Calculated properties

compound  symmetry  theory  result
Ru4CuAl5  P4/mmm, #123  TASK  density of states within about 0.2 eV of the Fermi energy 0.547 states/eV per atom
layered perovskite K2SrTa2O7  -  optB88-vdW  formation energy per atom -3.16 eV/atom